First-principles data

DFT-PBEsol gives AgAlSiTe₃Se (space group P1, triclinic) a bulk modulus of 34 GPa.
PET-MAD-S 1.6 (machine-learned potential) gives the Rh-Pd-Sn compound Rh₂PdSn (space group I4/mmm, tetragonal) a bulk modulus of 174 GPa.
PET-OMAD-S+D3(BJ) (machine-learned potential) predicts that KAsS2 (space group P-3m1) has a bulk modulus of 52 GPa.
DFT-PBEsol gives ScAlO₃ (scandium aluminate) (space group P2₁/m, monoclinic) a bulk modulus of 154 GPa. Measurements on ScAlO3 (orthorhombic perovskite, Pnma) find a bulk modulus of 218 GPa (298 K).
HISS gives cesium zinc bismuth fluoride (CsZnBiF₆) (space group P312, trigonal) a bulk modulus of 27 GPa.
DFT-PBEsol gives copper aluminum nickel oxide (Cu₃Al₂NiO₆) (space group C2/m, monoclinic) (remark: doubtful: it relaxed to a cell whose proportions differ from the given one's by over 8%) a bulk modulus of 180 GPa.
MACE-MPA-0+D3(BJ) (machine-learned potential) gives RbCaSbBr₆ (space group P312, trigonal) a bulk modulus of 12 GPa.
hybrid DFT (HSE06) predicts that the Zr-Ti-Pd compound ZrTiPd (space group P4/nmm, tetragonal) has a bulk modulus of 140 GPa.
PET-OMAD-S (machine-learned potential) gives AsTeS (space group C2/m, monoclinic) (remark: doubtful: it relaxed to a cell whose proportions differ from the given one's by over 8%) a bulk modulus of 25 GPa.
DFT-PBEsol gives cesium gallium fluoride (CsGaF₄) (space group P4/mmm, tetragonal) a bulk modulus of 57 GPa.
DFT-PBEsol gives GaSbO₄ (gallium antimonate) (space group P2/c, monoclinic) a bulk modulus of 195 GPa.
PBEsol+D3(BJ)-ATM predicts that MgCuAgSiSe₄ (space group I4̄, tetragonal) has a bulk modulus of 68 GPa.
DFT-PBEsol gives chromium aluminum boride (Cr₈Al₃B) (space group P422, tetragonal) a bulk modulus of 195 GPa.
PET-OMat-S (machine-learned potential) predicts that the Ta-Nb compound Ta₅Nb (space group Cmmm, orthorhombic) has a bulk modulus of 184 GPa.
DFT-PBEsol predicts that vanadium cobalt silicide (V₂CoSi₂) (space group Immm, orthorhombic) has a bulk modulus of 211 GPa.
PET-OMat-S (machine-learned potential) gives titanium sulfide (Ti₅S₄) (space group I4/m, tetragonal) a bulk modulus of 98 GPa.
DFT-PBEsol predicts that MgPb2SnTe3S (space group Pm) has a bulk modulus of 38 GPa.
DFT-PBEsol gives ordered Sn₀.₂₅Ge₀.₃₇₅Si₀.₃₇₅ (space group Pm, monoclinic) a bulk modulus of 66 GPa.
DFT-PBEsol gives Sc3WO (space group Pm-3m) a bulk modulus of 134 GPa.
BEEF-vdW predicts that the Mg-Ta-Cu compound MgTaCu₂ (space group Fm3̄m, cubic) has a bulk modulus of 124 GPa.
PET-OMat-S (machine-learned potential) predicts that the Ta-Ti-Mo compound TaTiMo₄ (space group P3̄m1, trigonal) has a bulk modulus of 214 GPa.
DFT-PBEsol predicts that hafnium zirconium titanium nitride (Hf₂Zr₃TiN₆) (space group P6̄2m, hexagonal) has a bulk modulus of 269 GPa.
vdW-DF predicts that lithium mercury selenide (Li₂HgSe) (space group Fm3̄m, cubic) has a bulk modulus of 46 GPa.
PET-MAD-S 1.6 (machine-learned potential) gives Ba2SrPbTe3S (space group Pm) a bulk modulus of 33 GPa.
DFT (r2SCAN) gives ordered Ge₀.₂₅Sn₀.₇₅O₂ (space group C2/m, monoclinic) a bulk modulus of 216 GPa.
PET-OMat-S (machine-learned potential) gives indium titanium aluminum antimonide (InTiAl₂Sb₄) (space group I4̄, tetragonal) a bulk modulus of 46 GPa.
optPBE-vdW gives Ga2TeSe (space group P-6m2) a bulk modulus of 24 GPa.
DFT-PBEsol gives the Zr-V-Ru compound ZrV₃Ru₄ (space group Im3̄m, cubic) a bulk modulus of 239 GPa.
DFT (LDA) predicts that Hg2SiTe4 (space group I-42m) has a bulk modulus of 30 GPa.
PET-OMat-S (machine-learned potential) predicts that Ti4IrAg (space group P4/mmm) has a bulk modulus of 133 GPa.
hybrid DFT (HSE06) gives In₃AlSbN₃ (space group Pmm2, orthorhombic) a bulk modulus of 107 GPa.
PET-OMat-S (machine-learned potential) predicts that titanium platinum silicide (Ti₃Pt₂Si) (space group P4/mmm, tetragonal) has a bulk modulus of 167 GPa.